Simulation summary

Q: What does HSE06 fit to orders give for BaCoO2 (space group P3121) (transition: Néel)?
A: The mean-field Néel temperature T_N from HSE06 energy mapping is 265 K, the θ_CW (HSE06, fit to magnetic configurations) is -279 K, the magnon band width W_mag (HSE06 fit to spin configurations) is 46 meV and the magnon speed from a fit to HSE06 energies of magnetic configurations is 15.3 km s⁻¹.